First-principles data

We ran r²SCAN on one phosphorus atom captured by a single vacancy in titanium (Ti) (P63/mmc) (equilibrium vacancies, 1 bar PH3 + 1 bar H2, compound formation excluded) (remark: not checked against measurements; beyond the dilute limit, so only a formal value) and found that its log10 of the equilibrium concentration of dissolved P in atoms per host atom at 100 °C is 26.5, its log10 of the equilibrium concentration of dissolved P in atoms per host atom at 400 °C is 15.3 and its log10 of the equilibrium concentration of dissolved P in atoms per host atom at 800 °C is 10.2.